Compound; Space group; Theory; Calculated smallest valence-to-conduction band separation at the same k-point [eV]; Calculated energy gap including spin-orbit interaction [eV]
Ta6Th2O19; P6_3/mcm; r2SCAN; 3.95; 3.72